Formula & Space group & Case & Theory & Remark & Result \\
\hline
iridium(IV) fluoride (IrF$_{4}$) & Fdd2, No. 43 & - & r2SCAN and HSE06 & - & electronic permittivity 2.96; ionic permittivity 1.50; refractive index 1.72; birefringence 0.153; reflectance below the gap 0.070; electronic polarisability 6.04 Å³ per formula unit \\
LiInRh4O8 & F-43m & holes & r2SCAN + SOC & The undoped crystal's own electrons and holes change the coefficient by 10 μV/K or more up to 10¹⁸ per cm³ at 600 K and up to 10²⁰ at 900 K, and the second set's often at heavier doping and lower temperature too. Those values, of which some even have their sign reversed, hang on the gap, and on giving electrons and holes the same relaxation time. r2SCAN usually makes a gap too narrow. HSE06 gives these bands a gap of 2.36 eV & highest power factor over relaxation time (300 K) 23 ×10¹⁰ W/(m K² s); highest power factor over relaxation time (600 K) 29 ×10¹⁰ W/(m K² s); highest power factor over relaxation time (900 K) 27 ×10¹⁰ W/(m K² s) \\
orthorhombic perovskite neodymium scandium oxide & - & - & r²SCAN & - & rms displacement at 298 K (O, a) 0.078 Å; rms displacement at 298 K (O, b) 0.083 Å; rms displacement at 298 K (O, c) 0.079 Å \\
ZnCu$_{2}$SiTe$_{3}$S & Cm, No. 8 & - & r²SCAN & - & elastic constant (C46) -1.2 GPa \\
Sn$_{3}$Zr$_{5}$B & P6$_{3}$/mcm, No. 193 & - & PBEsol + SOC & - & root mean square Fermi speed 0.29 ×10⁶ m/s; coupling weighted logarithmic mean phonon energy 16 meV; coupling weighted root mean square phonon energy 22 meV; lambda times mean square phonon energy 180 meV²; phonon energy below which half of lambda lies 15 meV; highest phonon energy 63 meV \\
PtGeTe & P2$_{1}$3, No. 198 & - & r²SCAN & signs depend on the cell's orientation & piezoelectric strain coefficient (d14) 1.8 pC/N \\
SnHfBa$_{2}$O$_{6}$ & Fm$\bar{3}$m, No. 225 & - & r²SCAN & - & static dielectric constant 22.5 \\
KGa3 & I-4m2 & at 300 K & r²SCAN & - & lattice thermal conductivity within one 100 nm grain (a) 1.0 W/(m K); lattice thermal conductivity within one 100 nm grain (b) 1.0 W/(m K); lattice thermal conductivity within one 100 nm grain (c) 0.98 W/(m K) \\